Computed values

Mn2FeN2 [I4/mmm, #139] was studied in DFT-r2SCAN, where its density equals 6.25 g/cm³, its energy above competing phases equals 8 meV/atom, its cohesive energy equals 4.60 eV/atom and its states at Fermi level equals 0.26 per eV per atom. SrLaAl [P-4m2, #115] was studied in DFT-r2SCAN (remark: the magnetic order is undecided), where its largest atomic moment equals 0.14 μB, its magnetisation equals 0.03 T and its size of the spin polarisation at Fermi level equals 23 %. Within DFT-r2SCAN, Sr3Cu2O4 [C2/c, #15] is found to have a volume of 15.4 Å³ per atom. Within r2SCAN+U+rVV10, YCu3ScTc3O12 [R-3] is found to have an energy of formation of -2.02 eV per atom. MnPd4H [Amm2, #38] was studied in DFT-r2SCAN, where its energy of formation equals -0.29 eV per atom. ZnMo2O7 [R-3, #148] was studied in DFT-HSE06, where its calculated band gap equals 5.11 eV. BaFeInO4 [Pc, #7] was studied in r2SCAN+U, where its net moment equals 0.00 μB per atom. Within DFT-HSE06, MgZnBe4N4 [R3m, #160] is found to have a calculated least direct gap of 3.83 eV. Within DFT-r2SCAN, a (112)-oriented surface of Ni4PdPt [P4/mmm, #123] is found to have a surface energy of 1.90 J/m². Within r2SCAN+rVV10, Ca4TiSi4O14·5H2O [P1, #1] is found to have an energy of formation of -2.39 eV per atom. The (150) surface of Be4Ga2Ge3SiN10 [C2] was studied in DFT-r2SCAN (remark: may be polar), where its surface energy equals 3.37 J/m². AlSbSiO6 [P3, #143] was studied in r2SCAN+rVV10, where its energy of formation equals -2.52 eV per atom. TaOsAs [F-43m, #216] was studied in DFT-r2SCAN, where its net moment equals 0.00 μB per atom. CaCr3O4 [Pm-3n, #223] was studied in the RPA on the spins' coupling (on r2SCAN+U's orbitals), where its lead of parallel spins by the RPA equals -354 meV per magnetic atom. Within DFT-r2SCAN, CrRhP [P-62m, #189] is found to have a net moment of 0.00 μB per atom. CsNaLiYBi2 [Pbcm] was studied in DFT-r2SCAN, where its volume equals 37.3 Å³ per atom. Nb2Mn3Te [C2, #5] was studied in DFT-r2SCAN, where its density equals 8.28 g/cm³, its energy above competing phases equals 193 meV/atom, its cohesive energy equals 4.17 eV/atom and its states at Fermi level equals 0.44 per eV per atom. Within SCAN, scandium carbodiimide [R-3c, #167] is found to have a calculated band gap of 3.72 eV. Within r2SCANh, Li6ScMg6AlP8 [F-43m] is found to have an energy of formation of -0.91 eV per atom. GeV3OS4 [P-1, #2] was studied in r2SCAN+rVV10, where its largest atomic moment equals 1.82 μB and its lead of parallel spins over the best other order equals -66 meV per magnetic atom. cuprous ferrite [I-42d, #122] was studied in r2SCAN+U, where its density equals 5.29 g/cm³ and its energy above competing phases equals 97 meV/atom. Experimentally, CuFeO2 (delafossite, R-3m) has a density of 5.41 g/cm³. Within r2SCAN+U+rVV10, CuIr2O6 [C2/m, #12] is found to have a density of 9.28 g/cm³ and an energy above competing phases of 124 meV/atom. ScGa3O6 [P2/m, #10] was studied in DFT-r2SCAN, where its energy of formation equals -2.52 eV per atom. Na12Co4O(CO3)8Cl3 [P-1, #2] was studied in r2SCAN+U, where its volume equals 12.9 Å³ per atom. Within r2SCAN+rVV10, Y2PtSe5 [C2/m, #12] is found to have a density of 5.85 g/cm³, an energy above competing phases of 172 meV/atom and a cohesive energy of 4.90 eV/atom. HfTc4C5 [P63/mmc, #194] was studied in DFT-r2SCAN, where its density equals 10.15 g/cm³, its energy above competing phases equals 245 meV/atom, its cohesive energy equals 6.97 eV/atom and its states at Fermi level equals 0.39 per eV per atom. InTaF3 [P21/c] was studied in DFT-r2SCAN, where its calculated band gap equals 0.00 eV. Ba2OsC2 [I4/mmm, #139] was studied in DFT-r2SCAN, where its density equals 5.67 g/cm³, its energy above competing phases equals 268 meV/atom, its cohesive energy equals 5.31 eV/atom and its states at Fermi level equals 0.80 per eV per atom. Within r2SCAN+U, pyrochlore Lu2V2O7 is found to have a volume of 11.0 Å³ per atom. ZrNb2MoAs4 [Pm, #6] was studied in DFT-r2SCAN, where its density equals 7.63 g/cm³, its energy above competing phases equals 95 meV/atom, its cohesive energy equals 5.17 eV/atom and its states at Fermi level equals 0.37 per eV per atom. Within DFT-r2SCAN, BaPdSc2O6 [P21/c] is found to have an energy of formation of -2.68 eV per atom. Within r2SCAN+U, Mg6Ni4Mn5O20 [C2, #5] is found to have an energy of formation of -2.16 eV per atom.